With LAK on r2SCAN geometries, we obtain for a hydroxyl's H at interstitial H (charge +1) in amorphous indium gallium zinc oxide with an atomic ratio of In:Ga:Zn = 4:2:3 (remark: such values missed their lab check, which had only other elements; a learned potential made the glass; some sites aren't minima in HSE06; some sites include a lasting rearrangement of the glass) an average absolute value of C_Q(²H) across 24 sites of 0.228 MHz, a ²H C_Q magnitude (min. of 24 sites) of 0.130 MHz, a max. absolute ²H QCC (C_Q, 24 sites) of 0.301 MHz, a standard deviation (1σ) of the magnitude of the ²H quadrupolar coupling constant C_Q over 24 sites of 0.050 MHz and a size of the quadrupole coupling C_Q of ²H, mean over the 4 sites where its O is bonded to 3 In of 0.254 MHz.
Calculations on a hydroxyl's H at interstitial H (charge -1; with two electrons trapped on metals) in amorphous In-Zn oxide (In:Zn = 1:1) with r2SCAN (remark: such values missed their lab check, which had only other elements; a learned potential made the glass; most sites may ionize in a larger cell; some sites aren't minima in HSE06; most sites include a lasting rearrangement of the glass; most sites are probably less stable than at charge +1) yield a size of the quadrupole coupling C_Q of ²H, mean over the 7 sites where its O is bonded to 3 In of 0.244 MHz, an absolute ²H quadrupole coupling constant C_Q, averaged over the 3 sites where the attached O is coordinated by 1 In and 2 Zn of 0.249 MHz and a size of the quadrupole coupling C_Q of ²H, mean over the 4 sites where its O is bonded to 3 Zn of 0.234 MHz.
With r2SCAN, we obtain for an H on metal at an O vacancy holding one H (charge -1; with two electrons trapped on metals) in amorphous indium gallium zinc oxide with an atomic ratio of In:Ga:Zn = 2:1:1 (remark: such values missed their lab check, which had only other elements; a learned potential made the glass; most sites may ionize in a larger cell; some sites aren't minima in HSE06; some sites include a lasting rearrangement of the glass; most sites are probably less stable than at charge +1) an average absolute value of C_Q(²H) across 34 sites of 0.059 MHz, a ²H C_Q magnitude (min. of 34 sites) of 0.025 MHz, a max. absolute ²H QCC (C_Q, 34 sites) of 0.093 MHz, a standard deviation (1σ) of the magnitude of the ²H quadrupolar coupling constant C_Q over 34 sites of 0.018 MHz, an average absolute quadrupolar coupling constant C_Q of H-2, 3 sites bonded to 1 In of 0.056 MHz and an average absolute quadrupolar coupling constant C_Q of H-2, 5 sites bonded to 2 In of 0.052 MHz.
Calculations on an H on metal at interstitial H (charge -1) in amorphous Ga-Zn oxide (Ga:Zn = 1:1) with r2SCAN (remark: such values missed their lab check, which had only other elements; a learned potential made the glass; some sites aren't minima in HSE06; some sites include a lasting rearrangement of the glass; most sites probably have a lower form) yield an average absolute quadrupolar coupling constant C_Q of H-2, 19 sites bonded to 2 Zn of 0.059 MHz.
With LAK on r2SCAN geometries, we obtain for a hydroxyl's H at interstitial H (charge -1; with two electrons trapped on metals) in indium gallium oxide (amorphous, 3 In per 1 Ga) (remark: such values missed their lab check, which had only other elements; a learned potential made the glass; most sites may ionize in a larger cell; some sites aren't minima in HSE06; some sites include a lasting rearrangement of the glass; most sites are probably less stable than at charge +1) a size of the quadrupole coupling C_Q of ²H, mean over the 9 sites where its O is bonded to 3 In of 0.198 MHz and an absolute ²H quadrupole coupling constant C_Q, averaged over the 4 sites where the attached O is coordinated by 1 In and 1 Ga of 0.209 MHz.
Calculations on an H on metal at an O vacancy holding two H (charge +2) in amorphous In-Ga-Zn oxide (In:Ga:Zn = 10:1:1) with HSE06 on r2SCAN geometries (remark: such values missed their lab check, which had only other elements; a learned potential made the glass; some sites include a lasting rearrangement of the glass) yield an average absolute value of C_Q(²H) across 7 sites of 0.055 MHz, a ²H C_Q magnitude (min. of 7 sites) of 0.023 MHz, a max. absolute ²H QCC (C_Q, 7 sites) of 0.077 MHz and a standard deviation (1σ) of the magnitude of the ²H quadrupolar coupling constant C_Q over 7 sites of 0.020 MHz.